At the r2SCAN level, Zr2CoP2 in P63/mmc shows a nearest neighbours (Co–P) of 2.21 Å and a nearest neighbours (Zr–P) of 2.63 Å.
According to r2SCAN, UNpGa in P-1 has a plasma frequency of 2.00 eV, a rms Fermi velocity of 1.61 ×10⁵ m/s, a resistivity times mean free path of 21.7 ×10⁻¹⁶ Ω m², a lowest plasma frequency of 1.59 eV, a highest plasma frequency of 2.39 eV and a resistivity times mean free path along best axis of 16.1 ×10⁻¹⁶ Ω m².